Calculated properties

Within PBEsol ΔSCF on r2SCAN+rVV10 geometries, a surface O atom (bonded to 3 Zr, and to Hf of the adsorbate; 1.3 Å below the adsorbate-free surface's top heavy atom) beside the adsorbed product of the step O-H* + O-HfCl3* → (O)2HfCl2* + HCl (earlier: HfCl4 binds at O-H and loses Cl as HCl) on hydroxylated monoclinic ZrO₂(-111) surface (4.5 bridging OH/nm²) (adsorbed at an areal density of 0.75/nm²) (remark: its lab check passed, but had no case like this; the product may have lower forms) is found to have an EB(O 1s) (adsorbate-free surface E_vac = 0, calibrated to one experimental line) of 534.41 eV and an O 1s core-level shift with respect to the substrate line of -0.42 eV.